Calculations on VMnK<sub>2</sub>F<sub>6</sub> (Fm-3m) with DFT-PBE yield a volumetric mass density of 3.33 g/cm3, a formation energy ΔE<sub>cp</sub> relative to the most competing phases of 78 meV per atom and a cohesion energy of 4.40 eV atom⁻¹.
Calculations on orthorhombic distrontium germanide (Pnma) with DFT-PBE yield a volumetric mass density of 4.01 g/cm3, a formation energy ΔE<sub>cp</sub> relative to the most competing phases of -43 meV per atom and a cohesion energy of 2.86 eV atom⁻¹.
With r2SCAN+rVV10, we obtain for IrTlS<sub>2</sub> (P6<sub>3</sub>/mmc) a volumetric mass density of 9.52 g/cm3, a formation energy ΔE<sub>cp</sub> relative to the most competing phases of 29 meV per atom and a cohesion energy of 4.48 eV atom⁻¹.
With DFT (r2SCAN), we obtain for Sr2MgIF5 (C2/m) a magnetization M of 0.00 μB per atom.